Computed values

r2SCAN predicts that Zn₄AlGa₃P₄O₄ [#1] has an energy of formation of -1.0 eV/atom. vdW-DF-cx gives Nb6MoPt [Pm-3] an energy of formation of -0.2 eV/atom. r2SCAN predicts that lanthanum yttrium indium oxide (La₃YIn₄O₁₂) [#6] has an energy of formation of -2.8 eV/atom. LDA predicts that full-Heusler ScAu₂Al has an energy of formation of -0.8 eV/atom. PBEsol gives ZnTiF₆ (zinc hexafluorotitanate) [#12] an energy of formation of -3.0 eV/atom. HSE06 predicts that radium zinc fluoride (Ra₂ZnF₆) [#164] has an energy of formation of -3.4 eV/atom. r2SCAN predicts that L12 Pt3Cu [Pm-3m] has an energy of formation of -0.1 eV/atom. BEEF-vdW gives CaAs₂N₄ [#9] an energy of formation of 0.0 eV/atom.